DFT results

When MnPb2N2 (I4/mmm) is calculated with rev-vdW-DF2, the cell volume per atom is 19.1 Å3/atom. We ran r2SCANh+D4 on ordered AgGa0.5Al0.5S2 (I-4) (ε_biax = +2.4% in the (001) plane, all other strains zero) and found that its calculated E_gap is 2.50 eV. When rocksalt zirconium nitride (+0.75% axial strain in the [001] direction) is calculated with DFT-PBEsol (remark: without LO-TO splitting), the highest phonon wavenumber at q = 0 (without LO–TO splitting) is 503 1/cm. We ran LAK on Al4Ni15Ti (P4/mmm) (biaxially strained by +1.5% in the (110) plane) and found that its total energy per atom referenced to zero strain is 6.089 meV/atom and its mean in-plane stress (negative in compression) is 5.134 GPa. We ran DFT-r2SCAN on GaInO3 (R3c) (biaxially strained by -0.8% in the (11-20) plane) and found that its cell length a is 5.242 Å, its c is 13.71 Å, its mass per unit volume is 7.051 g/cc, its avg. NN distance rNN is 1.975 Å, its minimum distance from In to its nearest neighbors is 2.107 Å and its longest In bond length in the first coordination shell is 2.262 Å. We ran DFT-PBE on ordered AgAl0.5In0.5Te2 (I-4) and found that its calculated E_gap is 0.53 eV. When Ti3WO8 (C222) (biaxially strained by +3% in the (010) plane) is calculated with PW91, the maximum site-projected spin moment is 0.284 μB. We ran DFT-PBEsol on TaW (Cmmm) (-2.4% biaxial strain in the (100) plane) and found that its near-Fermi-level density of states (DOS, window half-width ≈ 0.2 eV) is 0.645 states/eV per atom, its average Fermi velocity is 7.106 10⁵ m/s, its total energy per atom referenced to zero strain is 24.55 meV/atom and its mean in-plane stress (negative in compression) is -10.47 GPa.